Simulation summary

Rh3AgGa2 in P2/m; DFT (r2SCAN); density of states within about 0.2 eV of the Fermi level: 0.515 states/eV per atom
Al2NiPtTi2 in P-6m2; DFT (r2SCAN); density of states within about 0.2 eV of the Fermi level: 0.733 states/eV per atom; Drude plasma energy (mean over directions): 4.787 eV; Drude plasma energy (in the basal plane): 3.163 eV; Drude plasma energy (along c): 6.982 eV; resistivity times mean free path, ρλ (mean over directions): 9.391 10⁻¹⁶ Ω m²; resistivity times mean free path, ρλ (in the basal plane): 19.56 10⁻¹⁶ Ω m²
PtRuSc2 in P4/mmm, +1% biaxial strain in the (100) plane; DFT (PBEsol) (remark: doubtful); density of states within about 0.2 eV of the Fermi level: 0.243 states/eV per atom; mean Fermi velocity: 5.136 10⁵ m/s
ZnAgNi2 in P4/mmm; r2SCAN+rVV10; density of states within about 0.2 eV of the Fermi level: 0.396 states/eV per atom; mean Fermi velocity: 5.038 10⁵ m/s
AlPt2Nb in P4/mmm; hybrid DFT (HSE06); density of states within about 0.2 eV of the Fermi level: 0.491 states/eV per atom; mean Fermi velocity: 5.122 10⁵ m/s; shear modulus (Hill average): 89.11 GPa; Young's modulus (Hill average): 236.9 GPa; elastic constant C11: 333.8 GPa; elastic constant C12: 152.6 GPa
In2MgP2 in P63/mmc; r2SCAN+SOC; density of states within about 0.2 eV of the Fermi level: 0.035 states/eV per atom
RaRbF6 in Pm-3, -1% uniaxial strain along [001]; mBEEF; density of states within about 0.2 eV of the Fermi level: 1.383 states/eV per atom
Ti4CN2 in I-4m2; HSEsol; density of states within about 0.2 eV of the Fermi level: 0.498 states/eV per atom
Al4NiPt2Cu in Cmmm; DFT (PBEsol); density of states within about 0.2 eV of the Fermi level: 0.294 states/eV per atom
Mo4GaC2As in P-6m2; hybrid DFT (HSE06); density of states within about 0.2 eV of the Fermi level: 0.492 states/eV per atom
AlCuRu in P4/nmm; DFT-LDA; density of states within about 0.2 eV of the Fermi level: 0.752 states/eV per atom
Nb2Hf in Cmcm; hybrid DFT (HSE06); density of states within about 0.2 eV of the Fermi level: 0.957 states/eV per atom
CaPd2PGe in I4mm; rev-vdW-DF2; density of states within about 0.2 eV of the Fermi level: 0.473 states/eV per atom
MoAs2 in C2/m, +1.6% biaxial strain in the (001) plane; r2SCAN+SOC; density of states within about 0.2 eV of the Fermi level: 0.377 states/eV per atom
PdTiHf in P4/nmm, on the lattice of HfTiCu; DFT (PBEsol); density of states within about 0.2 eV of the Fermi level: 0.831 states/eV per atom
AgTi3 in Pm-3n, -2% biaxial strain in the (001) plane; HISS; density of states within about 0.2 eV of the Fermi level: 0.653 states/eV per atom; energy relative to the unstrained cell: 8.452 meV/atom; mean in-plane stress, positive in tension: -4.845 GPa
SrPbCu2O2Te2 in P3m1; optB88-vdW; density of states within about 0.2 eV of the Fermi level: 0.544 states/eV per atom
SnHgAgCuSe2Te2 in C2; r2SCAN+D3(BJ)+SOC; density of states within about 0.2 eV of the Fermi level: 0.063 states/eV per atom
Al3CaSr2 in P4/mmm; DFT (r2SCAN); density of states within about 0.2 eV of the Fermi level: 0.543 states/eV per atom; Drude plasma energy (mean over directions): 4.790 eV; Drude plasma energy (in the basal plane): 5.270 eV; Drude plasma energy (along c): 3.644 eV; resistivity times mean free path, ρλ (mean over directions): 15.15 10⁻¹⁶ Ω m²; resistivity times mean free path, ρλ (in the basal plane): 13.65 10⁻¹⁶ Ω m²
ordered Ba0.5Sr0.5NbO3 in Fm-3m, at 2.5 GPa; DFT-LDA; density of states within about 0.2 eV of the Fermi level: 0.238 states/eV per atom
Ga4InCuY in P4/mmm; hybrid DFT (HSE06) (remark: doubtful: differences from other cells or methods may come from unequal k-meshes, smearings or other settings); density of states within about 0.2 eV of the Fermi level: 0.325 states/eV per atom
Cu3ZnLa2 in Pmm2; SCAN+rVV10; density of states within about 0.2 eV of the Fermi level: 0.620 states/eV per atom
Al2Si in P-3m1; r2SCAN+D3(BJ); density of states within about 0.2 eV of the Fermi level: 0.306 states/eV per atom; mean Fermi velocity: 10.94 10⁵ m/s
ordered Cu2Te0.5Se2.5 in I4/m; hybrid DFT (HSE06); density of states within about 0.2 eV of the Fermi level: 0.450 states/eV per atom
AlSrSi2 in P-3m1; hybrid DFT (HSE06) (remark: doubtful); density of states within about 0.2 eV of the Fermi level: 0.147 states/eV per atom
ZnNaCs2F6 in Fm-3m, at 4 GPa; DFT (r2SCAN) (remark: doubtful: the average over energy may be far from the value at the Fermi level itself, and can even change the other way); density of states within about 0.2 eV of the Fermi level: 0.892 states/eV per atom
AlWMoTi in P4mm; DFT (r2SCAN); density of states within about 0.2 eV of the Fermi level: 0.497 states/eV per atom; mean Fermi velocity: 3.109 10⁵ m/s; Drude plasma energy (mean over directions): 3.079 eV; Drude plasma energy (in the basal plane): 3.507 eV; Drude plasma energy (along c): 1.958 eV; resistivity times mean free path, ρλ (mean over directions): 18.71 10⁻¹⁶ Ω m²
CoRhCaP2 in I-4m2, +1.5% shear strain between [110] and [001]; hybrid DFT (HSE06) (remark: doubtful: the cells may differ in a second way, such as a distortion that only some of them made, so their differences needn't come from the stated change); density of states within about 0.2 eV of the Fermi level: 0.321 states/eV per atom; spin polarisation near the Fermi level: -0.33 %; largest spin moment on one atom: 1.660 μB; energy relative to the unstrained cell: -1.789 meV/atom; shear stress: 0.794 GPa
Rh in I4/mmm; vdW-DF3-opt1; density of states within about 0.2 eV of the Fermi level: 1.495 states/eV per atom; mean Fermi velocity: 5.272 10⁵ m/s
ZrSi2 in Cmcm, -3% biaxial strain in the (001) plane; HISS; density of states within about 0.2 eV of the Fermi level: 0.156 states/eV per atom; energy relative to the unstrained cell: 27.66 meV/atom; mean in-plane stress, positive in tension: -9.344 GPa
Fe3Ti2Y in P4/mmm; DFT (r2SCAN); density of states within about 0.2 eV of the Fermi level: 0.443 states/eV per atom
W2MoN3 in Cm; DFT (r2SCAN); density of states within about 0.2 eV of the Fermi level: 0.503 states/eV per atom; Drude plasma energy (mean over directions): 6.924 eV; resistivity times mean free path, ρλ (mean over directions): 6.461 10⁻¹⁶ Ω m²